Simulation summary

Crystal	Space group	System	Functional	Remark	Result	experiment
stannite CZGeS	I$\bar{4}$2m, #121	-	r2SCAN+rVV10	-	calculated least direct gap 0.77 eV	band gap = 2.25 eV (stannite, 300 K, direct)
TaV2C	Cmcm	neutral C vacancy, C-rich	DFT (r2SCAN)	-	formation energy 3.62 eV	-
ErCu3Se3	R-3, #148	nonmagnetic calculation	DFT (r2SCAN)	4f levels left out	calculated least direct gap 1.36 eV	-
Zr6ZnN	P-1	-	DFT (r2SCAN)	−2.94 eV and −3.22 eV on other faces	adsorption energy of F by r2SCAN -2.926 eV	-